{"formula": "InGaZnO4 quenched into the amorphous state at 270 K ps⁻¹", "case": "In atom (bonded to 5 O; 2.86 Å from the defect) at an O vacancy holding two H (charge +2; as one H on metal and a hydroxyl; the missing O was bonded to 2 Ga and 1 Zn; nearest metals Ga at 1.8 Å, Zn at 1.9 Å, Ga at 2.4 Å, In at 2.8 Å and Zn at 3.6 Å)", "xc": "HSE06 on r2SCAN geometries", "remark": "such values missed their lab check, which had only other elements; a learned potential made the glass; includes a lasting rearrangement of the glass", "¹¹⁵In C_Q [MHz]": 234}
{"formula": "amorphous SiO2 with 4.1 OH per nm²", "case": "MoCl5 adsorbed on a full inhibitor layer of benzotriazole (bound by benzotriazole + OH* → C6H4N3* + H2O; 2.1 per nm²), less one molecule per cell,, 1.45 nm² cell", "xc": "HSE06-D3(BJ)//r2SCAN+rVV10", "remark": "not checked against measurements; one patch of a glass that a learned potential made; the reference layer relaxed to a lower form; the slab has a lower form", "energy change on adsorption of the intact molecule (negative if bound) [eV]": -1.01}
{"formula": "Ru(10-11) with adsorbed C2H2", "xc": "optB88-vdW//rev-vdW-DF2", "remark": "the same calculation in rev-vdW-DF2 missed its lab check", "adsorption energy E_ads (negative = bound) [eV]": -3.18, "E_f (vs. CH4(g), H2(g)) [eV]": 1.25}
{"formula": "monoclinic ZrO2", "sg": "P21/c", "case": "C on O's site next to C on O's site, charge +4, at a 3-fold site of O, C1 symmetry, atom: one of the defect's two C, with 1 C, 4 Zr and 5 O as neighbours", "xc": "r²SCAN", "largest principal self-force constant with all other atoms frozen [eV/Å²]": 61.9, "on-site force constant along the intermediate principal axis (all other atoms fixed) [eV/Å²]": 10.3, "on-site IFC (softest axis, other atoms fixed) [eV/Å²]": 9.12}
{"formula": "SiH(CH3)2(ads) → Si(CH3)2(ads) + H(ads) on the Mo(110) surface", "xc": "optB88-vdW//rev-vdW-DF2", "remark": "the same calculation in rev-vdW-DF2 missed its lab check", "Ea from the adsorbed reactant [eV]": 0.18}
{"formula": "amorphous Si3N4 film surface with NH2 and NH site densities of 4.3 and 4.3 nm⁻², respectively", "case": "reaction [C2H3O2]* + HfCp2Me2 → Me* + [C2H3O2]Hf(C5H5)2Me (HfCp2Me2 = bis(cyclopentadienyl)dimethylhafnium) at a full inhibitor layer of acetic acid (bound by AcOH + NH2* → C2H3O2* + NH3; 4.3 per nm²), less one molecule per cell,, cell footprint 1.16 nm²", "xc": "rev-vdW-DF2//r2SCAN+rVV10", "remark": "not checked against measurements; its edge-sharing tetrahedra may be unusually reactive; one patch of a glass that a learned potential made; the slab has a lower form", "saddle-point energy relative to the isolated reactants [eV]": 1.26, "activation barrier relative to the adsorbed state [eV]": 2.06, "reaction energy before product desorption, relative to the separated reactants [eV]": -1.49, "reaction energy from the separated reactants to the separated products [eV]": -0.86}
{"formula": "substrate-free HfO2 film 6 cation layers thick, cut parallel to the (100) plane of the non-polar Pbcn crystal", "case": "H2O adsorbed on both surfaces at 1 per 30 Å² each, indexed to lattice parameters 4.9, 5.7 and 5.2 Å", "xc": "r2SCAN+rVV10", "remark": "not checked against measurements", "⟨M–OH⟩ bond length for surface OH shared by 2 metal centers [Å]": 2.11, "average net charge from Bader analysis of surface OH attached to 2 metal centers [e]": -0.67}